O-precovered Ru(0001) (θ = 0.25 ML, hcp hollows, 2×2 structure), reaction Ru(tmm)(CO)3 → Ru(tmm)(CO)2* + CO* (Ru(tmm)(CO)3 = tricarbonyl(trimethylenemethane)ruthenium) at a full inhibitor layer of aniline (bound by aniline → C6H6N* + ½ H2; 4.0 per nm²), less one molecule per cell,, 1.76 nm² slab cell, gas phase at 10 Pa
functional: transition-state theory on r2SCAN+rVV10
remark: not checked against measurements; a higher saddle may lie on the way; from a constrained structure, not a true saddle; the top may be a constrained point on the way into the layer; with estimated vibrations
Arrhenius activation energy of the reaction from the adsorbed state (250 °C): 0.21 eV
log10 of the prefactor of the reaction from the adsorbed state in s⁻¹ (250 °C): 9.9
log10 of the rate constant of the reaction from the adsorbed state in s⁻¹ (250 °C): 7.9
log10 of the reverse rate constant in s⁻¹ (250 °C): 7.9
log10 of the forward rate per site in s⁻¹, ignoring the reverse reaction (250 °C): 3.3

methylated amorphous SiO2 (a model of SiOCH), with 2.8 Si-CH3 and 1.4 OH per nm², carrying the product of O-H* + WCl5 → O-WCl4* + HCl, reaction WCl4* + H2 → WHCl3* + HCl, 1.45 nm² cell, gas at 10 Pa
functional: transition-state theory on optB88-vdW//r2SCAN+rVV10
remark: not checked against measurements; one patch of a glass that a learned potential made; the reference surface relaxed to a lower form; the slab may have a lower form
Arrhenius activation energy of the reaction from the adsorbed state (250 °C): 1.02 eV
log10 of the rate constant of the reaction from the adsorbed state in s⁻¹ (250 °C): -0.8
log10 of the reverse rate constant in s⁻¹ (250 °C): 9.2
Arrhenius activation energy of desorption of the gaseous product (250 °C): 0.31 eV
log10 of the rate constant of desorption of the gaseous product in s⁻¹ (250 °C): 11.7
log10 of the reaction probability per collision (250 °C): -12.8

bare W(110), reaction Hf(OiPr)4 → Hf(OiPr)3* + OiPr* (Hf(OiPr)4 = tetraisopropoxohafnium) at a full inhibitor layer of aniline (bound by aniline → C6H6N* + ½ H2; 2.7 per nm²), less one molecule per cell,, 1.48 nm² cell, gas at 10 Pa
functional: transition-state theory on optB88-vdW//r2SCAN+rVV10
remark: not checked against measurements; a lower path may exist; an unconfirmed saddle; with estimated vibrations
Arrhenius activation energy of the reaction from the adsorbed state (250 °C): 0.15 eV
log10 of the rate constant of the reaction from the adsorbed state in s⁻¹ (250 °C): 11.6
log10 of the forward rate per site in s⁻¹, ignoring the reverse reaction (250 °C): 4.1

amorphous HfO2 surface with an OH density of 6.7 nm⁻², reaction O-H* + HfCpCl3 → O-Hf(C5H5)Cl2* + HCl (HfCpCl3 = trichloro(cyclopentadienyl)hafnium) at a full inhibitor layer of butanethiol (bound by BuSH + OH* → C4H9S* + H2O; 3.3 per nm²), 1.19 nm² slab cell, gas phase at 10 Pa
functional: transition-state theory on ωB97M-V//r2SCAN+rVV10
remark: not checked against measurements; from a constrained structure, not a true saddle; one patch of a glass that a learned potential made; with estimated vibrations
Arrhenius activation energy of the reaction from the adsorbed state (250 °C): 1.15 eV
log10 of the rate constant of the reaction from the adsorbed state in s⁻¹ (250 °C): 1.1
log10 of the reaction probability per collision (250 °C): -2.5

bare TiN(100) surface, reaction MoCl5 → MoCl4* + Cl* at a full inhibitor layer of 2,2,6,6-tetramethyl-3,5-heptanedione (enol) (bound by Hthd → C11H19O2* + ½ H2; 1.7 per nm²), less one molecule per cell,, 1.78 nm² slab cell, gas phase at 10 Pa
functional: transition-state theory on r2SCAN+rVV10
remark: not checked against measurements; its electronic state is in doubt; with estimated vibrations
Arrhenius activation energy of the reaction from the adsorbed state (400 °C): 0.94 eV
log10 of the prefactor of the reaction from the adsorbed state in s⁻¹ (400 °C): 13.2
log10 of the rate constant of the reaction from the adsorbed state in s⁻¹ (400 °C): 6.2
log10 of the reverse rate constant in s⁻¹ (400 °C): 6.7
log10 of the forward rate per site in s⁻¹, ignoring the reverse reaction (400 °C): 4.1

amorphous Al2O3 surface with an OH density of 7.2 nm⁻², reaction acetone → acetone* (bound by its C and its O, with one of the surface's OH pulled off it and onto the C in the product's settled form), 1.11 nm² slab cell, gas phase at 10 Pa
functional: transition-state theory on r2SCAN+rVV10
remark: this method missed its lab check on sticking probabilities; a lower path may exist; includes a surface proton's move; one patch of a glass that a learned potential made; the slab has a lower form
Arrhenius activation energy of the reaction from the adsorbed state (250 °C): 1.08 eV
log10 of the prefactor of the reaction from the adsorbed state in s⁻¹ (250 °C): 12.0
log10 of the rate constant of the reaction from the adsorbed state in s⁻¹ (250 °C): 1.6
log10 of the forward rate per site in s⁻¹, ignoring the reverse reaction (250 °C): -1.7

Ge(100)-(2×1), with one H on each dimer atom, reaction Ge-H* + aniline → Ge-NHPh* + H2, 1.28 nm² cell, gas at 10 Pa
functional: transition-state theory on HSE06-D3(BJ)//r2SCAN+rVV10
remark: r2SCAN+rVV10 missed its lab check on sticking probabilities; a lower path may exist; with estimated vibrations
Arrhenius activation energy of the reaction from the adsorbed state (250 °C): 2.00 eV
log10 of the rate constant of the reaction from the adsorbed state in s⁻¹ (250 °C): -7.8
log10 of the reverse rate constant in s⁻¹ (250 °C): -3.0
log10 of the reaction probability per collision (250 °C): -20.2

bare NiAl(110) surface, reaction MoO2Cl2 → MoOCl2* + O* at a full inhibitor layer of aniline (bound by aniline → C6H6N* + ½ H2; 4.3 per nm²), 0.92 nm² slab cell, gas phase at 10 Pa
functional: transition-state theory on optB88-vdW//r2SCAN+rVV10
remark: not checked against measurements; from a constrained structure, not a true saddle; the inhibitors move aside, over an unknown barrier; the top may be a constrained point on the way into the layer; with estimated vibrations
Arrhenius activation energy of the reaction from the adsorbed state (400 °C): 1.39 eV
log10 of the rate constant of the reaction from the adsorbed state in s⁻¹ (400 °C): 1.8
log10 of the reverse rate constant in s⁻¹ (400 °C): -2.5
log10 of the reaction probability per collision (400 °C): -12.2

amorphous Si3N4 slab terminated by F (4.3 per nm²) and NH (4.3 per nm²), reaction Mo(PhEt)2 → Mo(PhEt)* + PhEt (Mo(PhEt)2 = bis(ethylbenzene)molybdenum), 1.16 nm² slab cell, gas phase at 10 Pa
functional: transition-state theory on rev-vdW-DF2//r2SCAN+rVV10
remark: this method missed its lab check on sticking probabilities; a lower path may exist; an upper limit; crowded by its periodic images; from a constrained structure, not a true saddle; its edge-sharing tetrahedra may be unusually reactive; one patch of a glass that a learned potential made; the slab has a lower form; with estimated vibrations
Arrhenius activation energy of the reaction from the adsorbed state (250 °C): 1.99 eV
log10 of the rate constant of the reaction from the adsorbed state in s⁻¹ (250 °C): -8.1

Si(100)-(2×1), with one OH and one H on each dimer, and every OH on the same side of the row, reaction Ru(tmm)(CO)3 → Ru(tmm)(CO)2* + CO (Ru(tmm)(CO)3 = tricarbonyl(trimethylenemethane)ruthenium), 1.18 nm² cell, gas at 10 Pa
functional: transition-state theory on ωB97M-V//r2SCAN+rVV10
remark: r2SCAN+rVV10 missed its lab check on sticking probabilities
Arrhenius activation energy of the reaction from the adsorbed state (250 °C): 1.67 eV
log10 of the rate constant of the reaction from the adsorbed state in s⁻¹ (250 °C): -3.1
log10 of the reverse rate constant in s⁻¹ (250 °C): 6.9
log10 of the reaction probability per collision (250 °C): -15.7

amorphous MoO3 with 4.1 OH per nm² (a model of molybdenum's native oxide), carrying the product of O-H* + Ru(EtCp)2 → O-Ru(EtCp)* + EtCpH, reaction Ru(EtCp)* + H2 → RuH(EtCp)* + H* (with that H on an atom that held the fragment), 1.46 nm² slab cell, gas phase at 10 Pa
functional: transition-state theory on HSE06-D3(BJ)//r2SCAN+rVV10
remark: not checked against measurements; from a constrained structure, not a true saddle; one patch of a glass that a learned potential made; the reference surface relaxed to a lower form; with estimated vibrations
Arrhenius activation energy of the reaction from the adsorbed state (250 °C): 0.74 eV
log10 of the rate constant of the reaction from the adsorbed state in s⁻¹ (250 °C): 3.8
log10 of the reverse rate constant in s⁻¹ (250 °C): 2.2
log10 of the forward rate per site in s⁻¹, ignoring the reverse reaction (250 °C): -3.3

bare C54 TiSi2(001) surface, reaction Hf(NMe2)4 → C8H23HfN4* + H* (by C-H scission; Hf(NMe2)4 = tetrakis(dimethylamido)hafnium) at a full inhibitor layer of ethanol (bound by EtOH → C2H5O* + H*; 5.1 per nm²), less one molecule per cell,, 1.57 nm² slab cell, gas phase at 10 Pa
functional: transition-state theory on optB88-vdW//r2SCAN+rVV10
remark: not checked against measurements; a lower path may exist; the inhibitors move aside, over an unknown barrier; the slab has a lower form; with estimated vibrations
Arrhenius activation energy of the reaction from the adsorbed state (250 °C): 1.65 eV
log10 of the rate constant of the reaction from the adsorbed state in s⁻¹ (250 °C): -7.9
log10 of the reaction probability per collision (250 °C): -19.0

bare Cu(111), reaction Cu(dmap)2 → C10H23CuN2O2* + H* (by C-H scission; Cu(dmap)2 = bis(1-dimethylamino-2-propoxo)copper), 1.48 nm² cell, gas at 10 Pa
functional: transition-state theory on rev-vdW-DF2//r2SCAN+rVV10
remark: this method missed its lab check on sticking probabilities; a lower, reacted state exists; with estimated vibrations
Arrhenius activation energy of the reaction from the adsorbed state (250 °C): 0.92 eV
log10 of the rate constant of the reaction from the adsorbed state in s⁻¹ (250 °C): 4.0
log10 of the reverse rate constant in s⁻¹ (250 °C): 7.9
log10 of the reaction probability per collision (250 °C): 0.0

bare (0001) face of cobalt, reaction Ru(EtCp)2 → C14H17Ru* + H* (by C-H scission; Ru(EtCp)2 = bis(ethylcyclopentadienyl)ruthenium) at a full inhibitor layer of butylphosphonic acid (bound by BuPO3H2 → PC4H10O3* + ½ H2; 5.4 per nm²), less one molecule per cell,, 1.47 nm² slab cell, gas phase at 10 Pa
functional: transition-state theory on rev-vdW-DF2//r2SCAN+rVV10
remark: not checked against measurements; with estimated vibrations
Arrhenius activation energy of the reaction from the adsorbed state (250 °C): 2.31 eV
log10 of the rate constant of the reaction from the adsorbed state in s⁻¹ (250 °C): -9.1
log10 of the reverse rate constant in s⁻¹ (250 °C): 9.0
log10 of the reaction probability per collision (250 °C): -21.9

Co native oxide surface model: wurtzite CoO(0001), 5.7 OH/nm², all bridging, reaction Ru(acac)2(CO)2 → Ru(acac)(CO)2* + acac* (Ru(acac)2(CO)2 = bis(acetylacetonato)dicarbonylruthenium), 1.40 nm² slab cell, gas phase at 10 Pa
functional: transition-state theory on HSE06-D3(BJ)//r2SCAN+rVV10
remark: r2SCAN+rVV10 missed its lab check on sticking probabilities; a lower path may exist; a lower, reacted state exists
Arrhenius activation energy of the reaction from the adsorbed state (250 °C): 1.10 eV
log10 of the rate constant of the reaction from the adsorbed state in s⁻¹ (250 °C): 1.0
log10 of the reverse rate constant in s⁻¹ (250 °C): -0.8
log10 of the forward rate per site in s⁻¹, ignoring the reverse reaction (250 °C): -4.7

hydroxylated rutile SnO2(110) (4.7 terminal and 4.7 bridging OH per nm²), reaction Ru(tmm)(CO)3 → Ru(tmm)(CO)2* + CO (Ru(tmm)(CO)3 = tricarbonyl(trimethylenemethane)ruthenium) at a full inhibitor layer of (dimethylamino)trimethylsilane (bound by SiMe3(NMe2) + H* → SiC3H9* + C2H7N; 2.3 per nm²), less one molecule per cell,, 1.29 nm² slab cell, gas phase at 10 Pa
functional: transition-state theory on optB88-vdW//r2SCAN+rVV10
remark: not checked against measurements; an unconfirmed saddle; sensitive to the slab's thickness; with estimated vibrations
Arrhenius activation energy of the reaction from the adsorbed state (250 °C): 1.63 eV
log10 of the rate constant of the reaction from the adsorbed state in s⁻¹ (250 °C): -1.8
log10 of the reverse rate constant in s⁻¹ (250 °C): 10.6
log10 of the reaction probability per collision (250 °C): -11.9